compound; case; functional; remark; initial-state In 1s binding-energy shift (relative to its element's mean in the defect-free film) [eV]; initial-state In 1s binding-energy shift (relative to the same atom without the defect) [eV]
amorphous oxide with a metal composition of In:Ga:Zn = 4:1:1; "In atom (bonded to 5 O; to 6 O without the defect; 4.00 Å from the defect) at an O vacancy (charge 0; the missing O was bonded to 2 In, 1 Ga and 1 Zn; nearest metals Zn at 1.7 Å, Ga at 2.0 Å, In at 2.4 Å, In at 2.6 Å and Ga at 3.2 Å)"; r2SCAN meta-GGA; "not checked against measurements; a learned potential made the glass; with the core hole its sign may differ"; 0.80; 0.29
amorphous oxide with a metal composition of In:Ga:Zn = 3:1:1; "In atom (neighbours O at 2.14, 2.15, 2.20, 2.20 and 2.31 Å; H at 1.89 Å; nearest metal Zn at 3.05 Å; 1.89 Å from the defect) at interstitial H (charge -1; as H on metal; nearest metals In at 1.9 Å, In at 2.2 Å, Ga at 2.8 Å, Zn at 2.9 Å and In at 2.9 Å)"; r2SCAN meta-GGA; "not checked against measurements; a learned potential made the glass; usually not the lowest form at this charge; without the cell's charged background, about 0.2 eV higher per unit of positive charge; with the core hole its sign may differ"; -0.29; -0.43
amorphous In-Ga-Zn oxide (In:Ga:Zn = 10:1:1); "In atom (bonded to 6 O; to 5 O without the defect; 2.98 Å from the defect) at an O vacancy holding two H (charge +2; as one H on metal and a hydroxyl; the missing O was bonded to 3 In and 1 Ga; nearest metals Ga at 1.8 Å, In at 2.2 Å, In at 2.5 Å, In at 2.8 Å and In at 3.6 Å)"; r2SCAN meta-GGA; "not checked against measurements; a learned potential made the glass; includes a lasting rearrangement of the glass; without the cell's charged background, about 0.2 eV higher per unit of positive charge; with the core hole its sign may differ"; -0.20; 0.13
amorphous oxide with a metal composition of In:Ga:Zn = 3:2:1; "In atom (bonded to 6 O; 3.15 Å from the defect) at interstitial H (charge -1; as H on metal; nearest metals In at 1.8 Å, In at 1.9 Å, Zn at 3.0 Å, In at 3.2 Å and Ga at 3.2 Å)"; r2SCAN meta-GGA; "not checked against measurements; a learned potential made the glass; usually not the lowest form at this charge; includes a lasting rearrangement of the glass; without the cell's charged background, about 0.2 eV higher per unit of positive charge; with the core hole its sign may differ"; 0.00; -0.18